Q: What does hybrid DFT (HSE06) give for FeCo2Ni9 [P4/mmm] (at 8 GPa) (remark: doubtful: the cells may be in different spin or electronic states, so their differences needn't come from the stated change)?
A: The total magnetic moment per atom is 1.16 μ_B/atom.

Q: What does mBEEF give for ScTiTa2O8 [P2]?
A: The total magnetic moment per atom is 0.08 μ_B/atom.

Task: estimate the DFT (PBEsol) result for CsInVCl6 [P312] (spins 90° spiral).
Answer: total magnetic moment per atom 0.00 μ_B/atom

Q: What does hybrid DFT (HSE06) give for ReWTe4 [P-3m1]?
A: The total magnetic moment per atom is 0.17 μ_B/atom.

Q: What does PBEsol+SOC give for CdMnOS [P4/nmm] (remark: not the ground state)?
A: The total magnetic moment per atom is 1.12 μ_B/atom.

Task: estimate the hybrid DFT (HSE06) result for FeRuPt4Ni4 [P4mm].
Answer: total magnetic moment per atom 0.87 μ_B/atom

Task: estimate the DFT (r2SCAN) result for MnFe8Pd2Ni [Pmm2] (+1.2% uniaxial strain along [001]).
Answer: total magnetic moment per atom 2.26 μ_B/atom

Task: estimate the rev-vdW-DF2 result for MnMoSe3Te [Pm].
Answer: total magnetic moment per atom 0.17 μ_B/atom

Task: estimate the DFT (PBEsol) result for Mn2Co4GeSb [P4/mmm].
Answer: total magnetic moment per atom 1.37 μ_B/atom

Task: estimate the WC result for CaMnPH [P6_3mc] (remark: not the ground state).
Answer: total magnetic moment per atom 0.92 μ_B/atom

Task: estimate the BEEF-vdW result for Fe4CoSi2 [R-3m].
Answer: total magnetic moment per atom 1.14 μ_B/atom

Q: What does TASK give for SrBiFeSnO6 [R3] (on the lattice of SrBiFeTiO6)?
A: The total magnetic moment per atom is 0.50 μ_B/atom.

Task: estimate the DFT (PBEsol) result for Fe3GaGe2 [P6/mmm].
Answer: total magnetic moment per atom 0.71 μ_B/atom

Q: What does hybrid DFT (HSE06) give for V3GaC [Pm-3m] (on the lattice of Ti3GaC)?
A: The total magnetic moment per atom is 1.09 μ_B/atom.

Task: estimate the DFT (r2SCAN) result for FeAl5 [P-62m].
Answer: total magnetic moment per atom 0.13 μ_B/atom

Task: estimate the DFT (PBEsol) result for Mo2Ir3Co3 [Pm] (+1% uniaxial strain along [100]).
Answer: total magnetic moment per atom 0.13 μ_B/atom